compound; space group; functional; theoretical band gap [eV]
iodine monochloride; Cmcm, No. 63; RS-DDH+SOC; 3.37
W2Mo2Te5Se3; Pm, No. 6; optB88-vdW; 0.70